ScCu2GaO4 (P-3m1), -3% biaxial strain in the (0001) plane by DFT (PBEsol) -> m$_e$* 0.47 m_e
Zn2Al3InSe8 (C2) by DFT (PBE) -> m$_e$* 0.17 m_e
cubic ordered K$_2$Te$_{0.75}$Se$_{0.25}$ (Pm$\bar{3}$m, No. 221) by DFT (PBEsol) -> m$_e$* 0.30 m_e
orthorhombic ordered W$_{0.75}$Mo$_{0.25}$Se$_2$ (Pmm2, No. 25), ε_[010] = +1.2%, uniaxial by PBE+D3(BJ) (remark: doubtful) -> m$_e$* 0.75 m_e
cubic Na$_2$O$_4$W, +1.6% (001) biaxial strain by DFT-LDA -> m$_e$* 0.55 m_e
monoclinic ordered Ta$_{0.5}$Nb$_{0.5}$SbO$_5$ (Pm, No. 6) by DFT (PBEsol) -> m$_e$* 0.53 m_e
ScInO3 (R32) by optB88-vdW -> m$_e$* 0.36 m_e
trigonal HgS$_6$Zn$_5$ (P3m1, No. 156) by DFT-LDA -> m$_e$* 0.14 m_e
ferroelectric LiNbO3 (R3c), -3% biaxial strain in the (11-20) plane by DFT (PBEsol) -> m$_e$* 1.04 m_e
Tl2PbO3 (Cmcm) by DFT (r2SCAN) -> m$_e$* 0.15 m_e
monoclinic ordered Hf$_{0.8}$Ti$_{0.2}$O$_2$ (C2/m, No. 12) by DFT (PBEsol) (remark: doubtful) -> m$_e$* 2.22 m_e
rhombohedral GePb$_4$SeTe$_4$ (R3m, No. 160) by PW91 (remark: doubtful) -> m$_e$* 0.15 m_e
trigonal C$_6$GeSi$_5$ (P31m, No. 157), under biaxial strain of +1% in the (10$\bar{1}$0) plane, other dimensions fixed by DFT-LDA -> m$_e$* 0.34 m_e
monoclinic PbSSeSn (Pm, No. 6), ε_[010] = -2.25%, uniaxial by rev-vdW-DF2 -> m$_e$* 0.17 m_e
monoclinic GaO$_3$Sc (C2/m, No. 12) by DFT (r2SCAN) -> m$_e$* 0.46 m_e
trigonal B$_2$I$_8$Zn (P$\bar{3}$m1, No. 164) by PBE+D3(BJ) -> m$_e$* 0.61 m_e
matlockite (PbFCl) (P4/nmm) by DFT (r2SCAN) -> m$_e$* 0.44 m_e
rhombohedral GeN$_4$Si$_2$ (R3m, No. 160), ε_[1$\bar{1}$00] = +1.2%, uniaxial by DFT (PBE) -> m$_e$* 0.38 m_e
rhombohedral ordered AgTa$_{0.5}$Nb$_{0.5}$O$_3$ (R3, No. 146) by DFT (PBEsol) -> m$_e$* 0.59 m_e
hexagonal BN$_3$Sc$_2$ (P6$_3$mc, No. 186) by DFT (PBE) -> m$_e$* 0.37 m_e
orthorhombic LaNaO$_6$Zr$_2$ (Amm2, No. 38) by DFT (PBE) (remark: doubtful: the cell isn't fully relaxed) -> m$_e$* 0.71 m_e
tetragonal Se$_2$Si (I$\bar{4}$2d, No. 122), in the unit cell of GeSe$_2$ by DFT (PBE) (remark: doubtful) -> m$_e$* 0.65 m_e
monoclinic ordered SrHf$_{0.5}$Zr$_{0.5}$O$_3$ (P2$_1$/c, No. 14), +2.4% (001) biaxial strain by DFT-LDA -> m$_e$* 0.59 m_e
C5Si (P3m1), +0.75% biaxial strain in the (0001) plane by DFT (PBEsol) -> m$_e$* 0.42 m_e
cubic ordered Zn$_2$Sn$_{0.5}$Si$_{0.5}$O$_4$ (F$\bar{4}$3m, No. 216) by PBE+D3 -> m$_e$* 0.23 m_e
trigonal ordered Sn$_{0.5}$Ge$_{0.5}$TiO$_4$ (P3, No. 143), external pressure of 6 GPa by DFT (PBEsol) -> m$_e$* 1.30 m_e
tetragonal Ba$_4$O$_{15}$PbSn$_5$ (P4/mmm, No. 123), strained +6.75% in shear between [100] and [001] by DFT (r2SCAN) -> m$_e$* 0.22 m_e
trigonal BaO$_9$Sn$_3$Sr$_2$ (P$\bar{3}$m1, No. 164) by DFT (PBEsol) -> m$_e$* 0.17 m_e
monoclinic NbO$_4$Sc (P2$_1$/c, No. 14) by vdW-DF -> m$_e$* 0.80 m_e
SrPbSn2O6 (I-42m) by RPBE -> m$_e$* 0.45 m_e
Cd2Zn3Se4Te (Imm2) by DFT-LDA (remark: doubtful: the gap is so narrow that the bands may be inverted) -> m$_e$* 0.04 m_e
perovskite F$_3$KMg by DFT (PBE) -> m$_e$* 0.52 m_e